{"formula": "AlB₁₂C₂", "sg": "Cm, no. 8", "xc": "r2SCAN", "per-axis rms displacement of Al atoms from equilibrium at 298 K [Å]": 0.068, "per-axis rms displacement of B atoms from equilibrium at 298 K [Å]": 0.057, "per-axis rms displacement of C atoms from equilibrium at 298 K [Å]": 0.056}
{"formula": "Ta₂Co₂GaSb (tantalum cobalt gallium antimonide)", "sg": "I4̄2d, no. 122", "xc": "r2SCAN", "per-axis rms displacement of Ta atoms from equilibrium at 298 K [Å]": 0.055, "per-axis rms displacement of Co atoms from equilibrium at 298 K [Å]": 0.057, "per-axis rms displacement of Ga atoms from equilibrium at 298 K [Å]": 0.065, "per-axis rms displacement of Sb atoms from equilibrium at 298 K [Å]": 0.056}
{"formula": "LaTiAsO2", "sg": "Cmcm", "xc": "r2SCAN", "per-axis rms displacement of La atoms from equilibrium at 298 K [Å]": 0.066, "per-axis rms displacement of Ti atoms from equilibrium at 298 K [Å]": 0.080, "per-axis rms displacement of As atoms from equilibrium at 298 K [Å]": 0.069, "per-axis rms displacement of O atoms from equilibrium at 298 K [Å]": 0.077}
{"formula": "pseudowollastonite-type barium germanate", "xc": "r2SCAN", "per-axis rms displacement of Ba atoms from equilibrium at 298 K [Å]": 0.092, "per-axis rms displacement of Ge atoms from equilibrium at 298 K [Å]": 0.083, "per-axis rms displacement of O atoms from equilibrium at 298 K [Å]": 0.108}
{"formula": "ordered W₀.₅Mo₀.₅Te₂", "sg": "P6̄m2, no. 187", "xc": "r2SCAN+rVV10", "per-axis rms displacement of W atoms from equilibrium at 298 K [Å]": 0.076, "per-axis rms displacement of Mo atoms from equilibrium at 298 K [Å]": 0.075, "per-axis rms displacement of Te atoms from equilibrium at 298 K [Å]": 0.080}
{"formula": "CaCuGeO₄·H₂O", "sg": "P2₁/c, no. 14", "xc": "r2SCAN", "per-axis rms displacement of Ca atoms from equilibrium at 298 K [Å]": 0.082, "per-axis rms displacement of Cu atoms from equilibrium at 298 K [Å]": 0.080, "per-axis rms displacement of Ge atoms from equilibrium at 298 K [Å]": 0.071, "per-axis rms displacement of O atoms from equilibrium at 298 K [Å]": 0.094, "per-axis rms displacement of H atoms from equilibrium at 298 K [Å]": 0.147}
{"formula": "AuVS₂ (gold vanadium sulfide)", "sg": "P6₃/mmc, no. 194", "xc": "r2SCAN", "per-axis rms displacement of Au atoms from equilibrium at 298 K [Å]": 0.105, "per-axis rms displacement of V atoms from equilibrium at 298 K [Å]": 0.066, "per-axis rms displacement of S atoms from equilibrium at 298 K [Å]": 0.071}
{"formula": "Ac₃O₄I", "sg": "P4/mmm, no. 123", "xc": "r2SCAN", "per-axis rms displacement of Ac atoms from equilibrium at 298 K [Å]": 0.079, "per-axis rms displacement of O atoms from equilibrium at 298 K [Å]": 0.095, "per-axis rms displacement of I atoms from equilibrium at 298 K [Å]": 0.145}
{"formula": "NaMgH₃ (sodium magnesium hydride)", "sg": "Pnma, no. 62", "xc": "r2SCAN", "per-axis rms displacement of Na atoms from equilibrium at 298 K [Å]": 0.141, "per-axis rms displacement of Mg atoms from equilibrium at 298 K [Å]": 0.097, "per-axis rms displacement of H atoms from equilibrium at 298 K [Å]": 0.168}
{"formula": "KTeOF₃", "sg": "P4₂/n, no. 86", "xc": "r2SCAN", "per-axis rms displacement of K atoms from equilibrium at 298 K [Å]": 0.168, "per-axis rms displacement of Te atoms from equilibrium at 298 K [Å]": 0.119, "per-axis rms displacement of O atoms from equilibrium at 298 K [Å]": 0.137, "per-axis rms displacement of F atoms from equilibrium at 298 K [Å]": 0.175}
{"formula": "CaScRuO₆ (calcium scandium ruthenium oxide)", "sg": "P3̄1c, no. 163", "xc": "r2SCAN", "per-axis rms displacement of Ca atoms from equilibrium at 298 K [Å]": 0.092, "per-axis rms displacement of Sc atoms from equilibrium at 298 K [Å]": 0.097, "per-axis rms displacement of Ru atoms from equilibrium at 298 K [Å]": 0.077, "per-axis rms displacement of O atoms from equilibrium at 298 K [Å]": 0.099}
{"formula": "BaGe₇P₁₂", "sg": "R3̄, no. 148", "xc": "r2SCAN", "per-axis rms displacement of Ba atoms from equilibrium at 298 K [Å]": 0.147, "per-axis rms displacement of Ge atoms from equilibrium at 298 K [Å]": 0.086, "per-axis rms displacement of P atoms from equilibrium at 298 K [Å]": 0.089}